First-principles data

wurtzite ZnO (space group P63mc), C on O's site, charge +1, spin 3/2, about C3v symmetry, nucleus: Zn with 4 O at 1.96 to 1.99 Å, 3.81 Å from the atom with the most spin, mean of 6 alike; HSE06 (remark: this charge is never the stable one; the isotropic part lacks core polarization); principal component of A(⁶⁷Zn) with the smallest absolute value -0.65 MHz; intermediate-magnitude principal value of the ⁶⁷Zn hyperfine tensor -0.83 MHz; largest-magnitude principal value of the ⁶⁷Zn hyperfine tensor -0.85 MHz
indium gallium zinc oxide (space group #10), pair made of a N-on-O substitution and a Si-on-Ga substitution (NO–SiGa), Ga and Zn ordered in rows, charge +1, spin 1/2, on the O site with 2 Ga and 2 Zn at a mean 2.03 Å, about C1 symmetry, nucleus: Zn with 4 O at 1.94 to 1.98 Å, 2.59 Å from the atom with the most spin; HSE06 (remark: the isotropic part lacks core polarization); principal component of A(⁶⁷Zn) with the smallest absolute value -11.0 MHz; intermediate-magnitude principal value of the ⁶⁷Zn hyperfine tensor -15.4 MHz; largest-magnitude principal value of the ⁶⁷Zn hyperfine tensor -15.9 MHz